DFT results

With HSEsol, we obtain for Mg2Zn3STe4 in R3m a computed band gap of 1.49 eV. With PBEsol, we obtain for In2Al2NSb3 in P-4m2 a computed band gap of 0.00 eV.